{"compound": "NiSi₂P₃", "space_group": "Imm2, orthorhombic", "system": "(100) surface, 7.0 Å thin film", "method": "DFT (PBEsol)", "work function [eV]": 5.34}
{"compound": "La₂PtPd₂", "space_group": "Immm, orthorhombic", "system": "(100) surface, 12.4 Å thin film", "method": "vdW-DF3-opt2", "work function [eV]": 3.51}
{"compound": "ScRu₂P₂", "space_group": "I4/mmm, tetragonal", "system": "(100) surface, 6.0 Å thin film", "method": "DFT (PBEsol)", "work function [eV]": 4.57}
{"compound": "Zr₄PtCu", "system": "(100) surface slab, thickness ≈ 10 Å, Hf substituted for the outermost Zr", "method": "HSE06 hybrid DFT", "work function [eV]": 3.42}
{"compound": "Ag₂In₃", "space_group": "P4/mbm, tetragonal", "system": "(100) surface, 7.5 Å thin film", "method": "mBEEF", "work function [eV]": 4.33}
{"compound": "PdPtSb2", "space_group": "P-3m1", "system": "(10-10) surface, 10.7 Å film", "method": "rev-vdW-DF2", "work function [eV]": 4.62}
{"compound": "Mg₄Ag₃Sn", "space_group": "R3̄m, rhombohedral", "system": "(112̄0) surface, 7.1 Å thin film", "method": "HSE06 hybrid DFT", "work function [eV]": 3.87}
{"compound": "RhPt2", "system": "(001) film, about 12 Å thick, with Ir for the outermost Pt", "method": "DFT-LDA", "work function [eV]": 5.77}
{"compound": "Fe2PdAl2B2", "space_group": "Cmmm", "system": "(100) surface, 7.2 Å film", "method": "r²SCAN+rVV10", "work function [eV]": 4.48}
{"compound": "TaPtAl", "space_group": "F-43m", "system": "(110) surface, 19.1 Å film", "method": "r2SCAN meta-GGA", "work function [eV]": 4.32}
{"compound": "Au2AgZn", "system": "(110) film, about 10 Å thick", "method": "DFT (PBEsol)", "remark": "doubtful", "work function [eV]": 4.67}
{"compound": "Sr₂Pd", "space_group": "Pnma, orthorhombic", "system": "(001) surface, 14.5 Å thin film", "method": "r2SCAN meta-GGA", "work function [eV]": 2.54}
{"compound": "RuAl₈", "system": "(100) surface slab, roughly 13 Å in thickness, corresponding to a {110} face of the cubic parent", "method": "DFT (PBEsol)", "work function [eV]": 3.95}
{"compound": "Sc2Ge", "space_group": "P4/nmm", "system": "(001) surface, 14.8 Å film", "method": "DFT (PBEsol)", "work function [eV]": 3.15}
{"compound": "CaLa₂Te₃", "system": "(101̄0) surface slab, approximately 12 Å thick, {211} in cubic notation, with yttrium replacing the outermost lanthanum", "method": "HSE06 hybrid DFT", "work function [eV]": 3.54}
{"compound": "Ba₄ZnO", "space_group": "Cmcm, orthorhombic", "system": "(001) surface, 10.7 Å thin film", "method": "r2SCAN meta-GGA", "work function [eV]": 2.28}
{"compound": "MgYAuAg", "system": "(110) surface slab, thickness ≈ 7 Å, In substituted for the outermost Ag", "method": "r2SCAN meta-GGA", "work function [eV]": 3.85}
{"compound": "CoAl₃", "space_group": "P6₃/mmc, hexagonal", "system": "(0001) surface, 15.0 Å thin film", "method": "HSE06 hybrid DFT", "work function [eV]": 3.53}
{"compound": "Sc₂TiAs₃", "space_group": "I4/mmm, tetragonal", "system": "(110) surface, 5.3 Å thin film", "method": "MVS", "work function [eV]": 4.04}
{"compound": "Pt5PdCu6", "space_group": "P2/m", "system": "(001) surface, 13.0 Å film", "method": "DFT (PBEsol)", "work function [eV]": 5.39}
{"compound": "CaIr₂SiGe", "space_group": "P4/nmm, tetragonal", "system": "(100) surface, 8.3 Å thin film", "method": "DFT (PBEsol)", "work function [eV]": 4.20}
{"compound": "Rh₅Cu", "space_group": "P4/mmm, tetragonal", "system": "(101) surface, 5.2 Å thin film", "method": "r2SCAN meta-GGA", "work function [eV]": 4.78}
{"compound": "Fe₄Ni₅", "system": "(100) surface slab, approximately 11 Å thick, {110} in cubic notation, with ruthenium replacing the outermost iron", "method": "DFT (PBEsol)", "work function [eV]": 4.66}
{"compound": "RhAg₂F₈", "space_group": "C2/m, monoclinic", "system": "(001) surface, 8.7 Å thin film", "method": "DFT-LDA", "remark": "doubtful", "work function [eV]": 7.70}